Calculated properties

amorphous In-Ga-Zn oxide (In:Ga:Zn = 2:1:2), In atom (bonded to 5 O at 2.09 to 2.18 Å) (the lower in coupling of 2 such), defect-free, quenched sample 3 | r2SCAN (remark: such values missed their lab check, which had only other elements; a learned potential made the glass) | ¹¹⁵In quadrupole coupling C_Q (eQV_zz/h): 171 MHz | asymmetry parameter η of the electric field gradient tensor: 0.78
elementary step HCHO* + * → CH2* + O* on Co(0001) | RPBE//rev-vdW-DF2 | activation energy from the adsorbed reactant: 0.75 eV | apparent activation barrier, referenced to the gas-phase reactant: 0.50 eV
hydroxylated α-cristobalite SiO2(101) (4.9 OH/nm², single silanols), etch step (*CH2)2(*O)SiF + HCl(g) → (*CH2)2SiClF + *OH (HCl breaking the Si-O back bond; CH2 in place of two of the site's O neighbours), 1.63 nm² supercell | RPBE//r2SCAN+rVV10 (remark: not checked against measurements) | ΔE_ads prior to reaction (< 0 when bound): -0.16 eV | energy of reaction (infinitely separated reactants to product): 0.86 eV
a-InGaO (In:Ga = 2:1), O atom (bonded to 4 In; 3.92 Å from the defect) at an O vacancy holding one H (charge +1; as H on metal; the missing O was bonded to 2 In and 1 Ga; nearest metals In at 2.0 Å, In at 2.1 Å, Ga at 2.8 Å, In at 3.1 Å and Ga at 3.2 Å) | LAK on r2SCAN geometries (remark: such values missed their lab check; a learned potential made the glass; includes a lasting rearrangement of the glass; the sign means little, as η is near 1) | electric quadrupole coupling constant C_Q of the O-17 nucleus: -2.66 MHz
gas-phase reaction GaCl(OH)2 → GaCl(OH) + OH | a collision-limit estimate on r2SCAN-D4//PBE0-D3(BJ) (remark: not checked against measurements) | log10 of the upper limit to the high-pressure-limit rate constant (s⁻¹) at 200 °C: -26.1 | log10 of the upper limit to the high-pressure-limit rate constant (s⁻¹) at 300 °C: -18.4 | log10 of the upper limit to the high-pressure-limit rate constant (s⁻¹) at 400 °C: -12.9
CHCCCHCHC adsorbed on Ir(211) | rev-vdW-DF2 (remark: this method missed its lab check) | E_form using CH4 gas and H2 gas as references: 5.68 eV
a-Al2O3 with an OH site density of 7.2 sites/nm², MoCl5 adsorbed on a full inhibitor layer of benzenethiol (bound by PhSH + OH* → C6H5S* + H2O; 2.7 per nm²), less one molecule per cell,, 1.11 nm² surface unit cell | rev-vdW-DF2//r2SCAN+rVV10 (remark: not checked against measurements; one patch of a glass that a learned potential made; the slab has a lower form) | molecular adsorption energy, E(surface + molecule) − E(surface) − E(molecule): -1.55 eV
single Cl-for-O substitution in a low-density model of amorphous InGaZnO4 at 4.75 g/cm³, Fermi level at E_c, reference states 1/2 Cl2 and 1/2 O2, first shell of the O site before defect formation: Ga 1.88 Å, Zn 2.01 Å, In 2.26 Å, In 2.45 Å | DD-PBE0 (remark: a learned potential made the glass; not checked against measurements; one site in one model) | E^f (q = +1): 2.49 eV | E^f (q = -1): 1.26 eV
Rh (Fm-3m, cubic), Br_i defect, at 1 bar Br2, assuming no compound formation | PBEsol on rescaled r2SCAN geometries (remark: not checked against measurements; the small cell strains the interstitial, raising its energy) | common logarithm of the equilibrium Br-to-host atom ratio in solid solution at 100 °C: -102.2 | common logarithm of the equilibrium Br-to-host atom ratio in solid solution at 400 °C: -59.0 | common logarithm of the equilibrium Br-to-host atom ratio in solid solution at 800 °C: -38.9
HfO2 (amorphous, 6.7 surface OH per nm²), Cl atom (bonded to Ta, and to Hf of the surface) of intact adsorbed TaCl5, 0.84 nm⁻² coverage | r2SCAN ΔSCF on r2SCAN+rVV10 geometries (remark: its lab check passed, but had no case like this; one small patch, and a learned potential made the glass; a bond of the surface opens) | chlorine 2p3/2 ionisation energy referred to the adsorbate-free surface's vacuum level after calibration against a single measured line: 203.32 eV
adsorbed atomic I on Si-terminated TaSi2(10-12) | detailed balance with unit sticking on RPBE//rev-vdW-DF2 (remark: the same calculation in rev-vdW-DF2 missed its lab check on binding energies; the surface itself rearranges) | log₁₀ of the desorption rate coefficient in s⁻¹ at 200 °C: -6.9 | log₁₀ of the desorption rate coefficient in s⁻¹ at 300 °C: -3.3 | log₁₀ of the desorption rate coefficient in s⁻¹ at 400 °C: -0.7
pair of neutral K and Cu atoms in vacuum, state: lowest found, energy reference: free atoms | scalar-relativistic MP2 (remark: not checked against measurements) | E_int at R = 0.2 Å: 10322.1 eV | E_int at R = 0.25 Å: 6363.6 eV | E_int at R = 0.3 Å: 4087.2 eV | E_int at R = 0.35 Å: 2751.8 eV | E_int at R = 0.4 Å: 1940.7 eV | E_int at R = 0.45 Å: 1419.9 eV
Ni(111) with an adatom, reaction Ni* + 2 Hhfac(g) → Ni(hfac)2(g) + H2(g) at the added Ni atom (originally bonded to 3 Ni), 1.30 nm² cell | RPBE//r2SCAN+rVV10 (remark: not checked against measurements; a structure isn't fully relaxed; another spin state is close in energy) | energy of the overall reaction per atom removed: -0.54 eV
rock-salt MgO, (111) film at +2% biaxial strain, space group R-3m | PBEsol (remark: not checked against measurements) | strain energy relative to the unstrained cell: 17.5 meV per formula unit | average biaxial stress (+ tensile, − compressive): 7.3 GPa
polar Pca2₁ phase of ZrO2 with 12.5 cat.% Y and 12.5 cat.% Ta, zero stress, single Zr24Y4Ta4O64 SQS cell, homogeneous polarization switching with polar and spacer layers interchanged | r2SCAN+rVV10 (remark: not checked against measurements; another path to the same state is lower) | switching barrier E_b: 78.9 meV per formula unit
isolated slab with 8 metal-atom layers built from bulk P21/c ZrO2 in the (011) orientation, both in-plane lattice parameters strained by -1.5%, bare faces | r2SCAN+rVV10 (remark: not checked against measurements) | surface energy γ (mean of both faces, relative to the equally strained crystal): 1.8 J/m^2 | E_rel (ref. bulk m-phase, P21/c, at zero strain): 537.0 meV per cation | relative energy of the identically strained bulk counterpart (unstrained monoclinic P21/c bulk taken as zero): 15.1 meV per cation | magnitude of the vacuum-level step across the film: 0.00 eV
Ge (Fd-3m, cubic), Ar interstitial at the (111) ISF, in the q = 0 charge state | HSE06 on r2SCAN geometries (VASP) (remark: not checked against measurements) | segregation energy at the lowest-energy site in the fault (negative = bound): -1.403 eV
SrTiO3 in the perovskite structure with 1 Nb and 1 N substituting for Ti and O, respectively, per 8 f.u., most favorable arrangement found, cell and ions relaxed, space group P1, referred to pseudo-cubic axes a ≤ b ≤ c | PBEsol (remark: the same calculation in PBEsol on the r2SCAN+rVV10 structure missed its lab check) | clamped-ion permittivity ε_∞,a: 6.18 | high-frequency dielectric constant along b: 6.11 | high-frequency dielectric constant along c: 6.30
bond-breaking step that turns adsorbed RhCl3 into adsorbed RhCl2 plus chlorine adatom on Al/Rh-terminated RhAl(110) | rev-vdW-DF2 (remark: this method puts whole depositions too far uphill) | reaction energy relative to isolated adsorbed species, without coadsorbate interactions: -0.93 eV
sublimation 1/2 Ga2(mmp)2(Me)4(s) → GaC7H17O2(g), hypothetical molecular crystal built by substitution into the In analogue's structure, P21/c, 2 f.u. per primitive cell | rev-vdW-DF2 (remark: this method missed its lab check on differences between like compounds; this functional's sublimation energies depend on the pseudopotentials) | magnitude of the static lattice energy (vibrations neglected): 125.5 kJ mol⁻¹ | sublimation enthalpy ΔH_sub at 298 K: 119.2 kJ mol⁻¹
polar o-Hf0.5Zr0.5O2 with 6.25% of the cations replaced by La and 1.56% of the O sites left vacant as compensation, biaxially strained (-1%) (111) film, one Hf15Zr15La2O63 special quasi-random supercell, monodomain state, direction 1 the long axis and direction 3 the polar axis, with P measured from fluorite | r2SCAN+rVV10 (remark: not checked against measurements) | elastic constant C11: 380 GPa | elastic constant C22: 368 GPa | elastic constant C33: 369 GPa | elastic constant C23: 127 GPa | elastic constant C13: 122 GPa | elastic constant C12: 153 GPa
hexagonal BN, C_B defect, at the measured lattice, charge 0, spin 1/2, about C3v symmetry, nucleus: C with 3 N at 1.41 Å, part of the defect and with the most spin | HSE06 | ¹³C hyperfine A-tensor eigenvalue closest to zero: 46.1 MHz | ¹³C hyperfine principal value A_2 (intermediate in magnitude): 46.1 MHz | A(¹³C) principal value (largest in magnitude): 252 MHz | core-polarization contribution to the ¹³C isotropic hyperfine coupling constant: -83.6 MHz
amorphous In-Ga-Zn oxide (In:Ga:Zn = 4:1:1), H atom (of a hydroxyl; nearest O at 0.978 and 1.96 Å; its O has In at 2.13 Å (which has 5 O), In at 2.25 Å (6 O), In at 2.53 Å (6 O)) at interstitial H (charge +1; as a hydroxyl; nearest metals In at 2.4 Å, In at 2.6 Å, In at 2.7 Å, Zn at 2.7 Å and In at 3.1 Å) | r2SCAN (remark: such values missed their lab check, which had only other elements; a learned potential made the glass) | ²H NMR quadrupolar coupling parameter C_Q: 0.259 MHz | asymmetry parameter η of the electric field gradient tensor: 0.04
the gas-phase ion-pair formation e⁻ + HfHCl2 → HfCl2⁺ + H⁻ + e⁻ | PBE0-D3(BJ)//ωB97X-D3(BJ) (remark: not checked against measurements) | thermochemical threshold at 0 K: 9.83 eV
HCl_ads → Cl_ads + H_ads on the (111) surface of copper | RPBE//rev-vdW-DF2 | activation energy from the adsorbed reactant: 0.44 eV | apparent activation barrier, referenced to the gas-phase reactant: 0.49 eV
TiN(111) slab capped by a complete O plane in place of the next N plane, with one O–H bond per three capping O atoms, Hf atom (in C6H18HfN3; bonded to 3 N, and to O of the surface) of the adsorbed product of the step O-H* + Hf(NMe2)4 → O-Hf(NMe2)3* + HNMe2, 1.08 nm⁻² coverage | r2SCAN on r2SCAN+rVV10 geometries (remark: an idealized termination; the product may have lower forms; the hole is probably overscreened in this small cell) | final-state partial charge on Hf from Bader analysis, including the charge of the core hole: 2.29 e | gain in QTAIM electron population of the adsorbate due to the core hole (exaggerates the charge transfer): 0.67
H abstraction from CH3OH* to give CH2OH* and H* on Ru(0001) bearing 1.3 PhEt per nm², 1.59 nm² cell, PhEt: ethylbenzene | harmonic transition-state theory on RPBE//rev-vdW-DF2 (remark: any barrier to entering the layer is left out) | log10 γ (reaction probability per gas-phase collision with the surface, no blocking by the layer, 300 °C): -13.5
amorphous Ga-Zn oxide (Ga:Zn = 1:1), Zn atom (with a share of the trapped electrons; neighbours O at 1.99, 2.00 and 2.06 Å; nearest metal Ga at 2.43 Å; 1.84 Å from the defect) at an O vacancy (charge 0; the missing O was bonded to 2 Ga and 1 Zn; nearest metals Ga at 1.4 Å, Zn at 1.8 Å, Ga at 2.1 Å, Ga at 3.3 Å and Zn at 3.3 Å) | r2SCAN ΔSCF (remark: not checked against measurements; a learned potential made the glass) | Zn 2p binding energy relative to the average for zinc in the defect-free film: 0.00 eV
O3 adsorbed on amorphous Si2N2O with 1.7 NH2, 3.4 OH and 3.4 NH per nm², coverage 0.85 per nm², intact | RPBE-D3//r2SCAN+rVV10 (remark: not checked against measurements; the gap nearly closes, so it's sensitive to the cell and method; one small patch, and a learned potential made the glass; the surface is metastable, as it has a lower form; at best metastable, as a reacted form is lower in r2SCAN+rVV10) | adsorption energy (negative if bound): -0.42 eV
polar dissociation of an isolated SiOI2 molecule to SiI2⁺ and O⁻ by electron impact | CCSD(T)//ωB97X-D3(BJ) (remark: not checked against measurements) | thermochemical threshold at 0 K: 12.78 eV
hydroxylated wurtzite ZnO(0001), with 5.6 bridging OH per nm², C atom (in C6H18N3Sn; bonded to 3 H and N; one of 6 alike) of the adsorbed product of the step O-H* + Sn(NMe2)4 → O-Sn(NMe2)3* + HNMe2, coverage 0.92 per nm² | r2SCAN ΔSCF on r2SCAN+rVV10 geometries (remark: its lab check passed, but had no case like this; the slab has an unscreened polarization field; the slab's own field lowers the top's lines by roughly 0.2 eV against the substrate's; the product may have lower forms) | carbon 1s ionisation energy referred to the adsorbate-free surface's vacuum level after calibration against a single measured line: 288.95 eV
unimolecular gas-phase decomposition of the rearranged CoOBr monocation to CoBr⁺ + O | ωB97M-V//ωB97X-D3(BJ) (remark: not checked against measurements; unsure, as CCSD(T) disagrees) | dissociation energy at 0 K: 2.48 eV